Calculated properties

Compound, Space group, observed, Method, Result
Rb₂CdFeF₆, "Immm, orthorhombic", -, HSE06, "lowering of the HSE06 energy gap when all spins are set parallel 0.09 eV; E_g (HSE06, FM) 2.57 eV"
Cs₂MgPdBr₆, "Fm3̄m, cubic", -, r2SCAN, density 4.68 g/cm^3; energy above the lowest-energy combination of other phases 74 meV/atom; E_coh per atom 2.94 eV per atom
TiFe₃N, "P4/nmm, tetragonal", -, r2SCAN, maximum atomic magnetic moment μ_max 2.85 μ_B; μ_0M_s 0.00 T; magnitude of the spin polarization at the Fermi level 0.0 %; energy gain of the FM state over the most stable alternative spin configuration -11 meV per magnetic atom
Cd₂AuInSe₄, "I4̄, tetragonal", -, HSE06, computed VBM–CBM gap 0.59 eV
Mg₂Ni₃O₅, "C2/m, monoclinic", -, r2SCAN, cell volume per atom 9.2 Å3/atom
InIrS, Pmn21, -, r2SCAN, bulk modulus 121 GPa
BaZnBr₄, "I4₁/a, tetragonal", -, G0W0 from r2SCAN (with r2SCAN's spin-orbit coupling added), computed spin-orbit-corrected G0W0 minimum direct gap 6.06 eV; computed minimum direct gap minus fundamental gap from G0W0 with spin-orbit coupling 0.00 eV
MnAlGe, "I4/mmm, tetragonal", "MnAlGe (Cu2Sb type, P4/nmm): ordered moment 1.7 μB (for Mn, M(I) site); MnAlGe (tetragonal, P4/nmm): saturation magnetisation 0.369 T (single crystal, 298 K, magnetization curves)", r2SCAN, maximum atomic magnetic moment μ_max 3.11 μ_B; μ_0M_s 0.00 T; magnitude of the spin polarization at the Fermi level 0.0 %; energy gain of the FM state over the most stable alternative spin configuration -12 meV per magnetic atom
IrOF₄, "C222₁, orthorhombic", -, r2SCAN+rVV10, cell volume per atom 12.6 Å3/atom
PbFCl-type PbIF, -, -, HSE06+D3, computed E_g (direct) 2.48 eV; density 7.73 g/cm^3; energy above the lowest-energy combination of other phases -18 meV/atom
vacancy-ordered double perovskite Rb₂TeCl₆, "Fm3̄m, cubic", -, r2SCANh, magnetization M 0.00 μB per atom
RbNaCu6S4, P-1, -, r2SCAN, enthalpy of formation -0.54 eV per atom
MnOs, "Pm3̄m, cubic", -, r2SCAN, maximum atomic magnetic moment μ_max 3.26 μ_B; μ_0M_s 1.31 T; magnitude of the spin polarization at the Fermi level 81 %; energy gain of the FM state over the most stable alternative spin configuration 72 meV per magnetic atom
MoMn₃B₄, "Pmn2₁, orthorhombic", -, r2SCAN, density 6.94 g/cm^3; energy above the lowest-energy combination of other phases 56 meV/atom; E_coh per atom 5.44 eV per atom; DOS(E_F) 0.24 per eV per atom
TaI₄Br, "P1̄, triclinic", -, HSE06, computed E_g (direct) 1.88 eV
Na2NiF5, C2/c, -, r2SCAN+U, enthalpy of formation -2.50 eV per atom